Calculated properties

[hybrid DFT (HSE06)] ZnO (zinc oxide), V_O–N_O center, charge 0, spin 1/2, about Cs symmetry, nucleus: Zn with 1 N at 1.87 Å and 2 O at 1.96 Å, 3.39 Å from the atom with the most spin (remark: this charge is never the stable one): quadrupole coupling constant of ⁶⁷Zn = 54.1 MHz, EFG asymmetry parameter η = 0.52, net spin within the atom's Voronoi cell = 0.078 electrons, s-orbital spin population in the atom's PAW sphere = -0.004 electrons, p-projected spin magnetization within the atom's PAW sphere = 0.012 electrons, d-orbital spin population in the atom's PAW sphere = 0.012 electrons
[dielectric-dependent r2SCAN hybrid on r2SCAN geometries] cubic Ge (germanium) (space group Fd-3m), full 60° dislocation, Burgers vector 1/2⟨110⟩, line along ⟨110⟩, glide plane (111), core structure: shuffle set, reconstructed, split or spread over 6 Å, dipole array with cores 18 Å apart (remark: the same calculation in HSE06 missed its lab check; the cell has little or no gap, so it may not be converged; an electronic state is unsure): highest occupied level relative to the bulk VBM (bulk band gap 0.59 eV) = 0.12 eV, lowest unoccupied state above the bulk valence band maximum, for a bulk band gap of 0.59 eV = 0.17 eV